Computed values

## MgNi<sub>2</sub>Cl<sub>6</sub> in C2/m, No. 12
r2SCAN+rVV10 results
remark: doubtful
m<sub>e</sub>*: 2.14 m_0

## Ag<sub>5</sub>Au<sub>2</sub> in I4/mmm, No. 139
GGA-PBEsol results
remark: without LO-TO splitting
maximum zone-center phonon frequency (no LO-TO splitting): 175 cm^-1

## TaWCo<sub>3</sub>Cu in R3m, No. 160
GGA-PBEsol results
calculated bandgap: 0.00 eV

## Ca<sub>2</sub>Co<sub>2</sub>SiN in Immm, No. 71, -1.5% (010) biaxial strain, out-of-plane dimension fixed
r2SCAN meta-GGA results
avg. NN distance r<sub>NN</sub>: 2.064 Å
shortest Si–neighbor distance in the first coordination shell: 2.232 Å
longest Si bond length in the first coordination shell: 2.232 Å

## MgCdHgSe<sub>3</sub> in C222<sub>1</sub>, No. 20
r2SCAN+D4 results
m<sub>h</sub>* (harmonic average over directions): 0.285 m_0

## HfNb<sub>2</sub>Mo in Immm, No. 71
HSE06 hybrid DFT results
remark: doubtful: it includes the strain energy of another functional's geometry
formation energy: -0.05 eV/atom

## ordered HfSn<sub>0.5</sub>Ge<sub>0.5</sub>O<sub>4</sub> in I-4m2, No. 119
r2SCAN meta-GGA results
m<sub>h</sub>* (harmonic average over directions): 1.557 m_0

## Ir<sub>3</sub>Co in Imm2, No. 44, uud spin arrangement
OFR2 results
total magnetic moment per atom: 0.22 μ_B/atom

## MoCo<sub>4</sub>Pt in F-43m, No. 216, +3% equibiaxial strain in (001)
MACE-MPA-0 (machine-learned potential) results
mean atomic volume: 12.5 Å3/atom

## orthorhombic BaSi<sub>2</sub>
HSE06 hybrid DFT results
calculated bandgap: 1.37 eV
expt.: band gap = 1.3 eV (orthorhombic, BaSi2 type, 300 K, indirect; one of two listed values)

## Zr<sub>2</sub>VAl<sub>3</sub> in R-3m, No. 166, NSP calculation
WC results
average DOS within approximately ±0.4 eV of the Fermi level: 0.908 states/eV per atom

## BaPbZr<sub>2</sub>O<sub>6</sub> in Amm2, No. 38
revTPSS results
m<sub>h</sub>* (harmonic average over directions): 0.803 m_0

## Co<sub>6</sub>NiSn<sub>2</sub>Si<sub>2</sub> in P3m1, No. 156
GGA-PBEsol results
total magnetic moment per atom: 0.18 μ_B/atom

## ordered PbHf<sub>0.5</sub>Ti<sub>0.5</sub>O<sub>3</sub> in P4/mmm, No. 123
TASK results
median optical transition energy: 7.344 eV

## FePdS2 in P-6m2, -1% uniaxial strain along [0001]
GGA-PBEsol results
remark: doubtful
total magnetic moment per atom: 0.23 μ_B/atom

## CuMgAlSe3 in Cm
B3LYP results
calculated direct gap E<sub>g</sub>,dir: 2.348 eV

## trigonal Ti2SiCrC4 in P3m1, no. 156, using the Ti2SiMoC4 cell parameters
PBEsol+DMFT results
long-time d-shell moment in the paramagnet (maximum over sites): 1.308 μB
max. d-shell μ<sub>inst</sub>: 2.211 μB

## NaLi<sub>2</sub>Rh<sub>3</sub>S<sub>6</sub> in R-3, No. 148, +0.8% [0001] uniaxial strain
GLLB-SC results
m<sub>e</sub>*: 0.61 m_0

## Lu<sub>2</sub>S<sub>3</sub> in R-3m, No. 166, +2% equibiaxial strain in (0001)
rev-vdW-DF2 results
mean atomic volume: 25.6 Å3/atom

## MgAg<sub>2</sub>SiSSe<sub>3</sub> in Cm, No. 8
OFR2 results
m<sub>e</sub>*: 0.17 m_0

## NiSiP2 in P-4m2, -0.5% biaxial strain in the (001) plane
HSE06 hybrid DFT results
calculated bandgap: 0.00 eV

## Au3Cu in Pmmn, +1.6% biaxial strain in the (001) plane
GGA-PBEsol results
calculated bandgap: 0.00 eV
expt.: unstrained Au3Cu (ordered L1_2, Pm-3m): band gap = 0 eV (metallic, no gap)

## ordered Al<sub>0.5</sub>Ga<sub>0.5</sub>NbO<sub>4</sub> in Cm, No. 8
r2SCAN meta-GGA results
shortest O–neighbor distance in the first coordination shell: 1.793 Å
longest O bond length in the first coordination shell: 2.203 Å

## PbZn<sub>3</sub>Se<sub>3</sub>Te in Pmm2, No. 25
PET-OMAD-S (machine-learned potential) results
remark: without LO-TO splitting
maximum zone-center phonon frequency (no LO-TO splitting): 213 cm^-1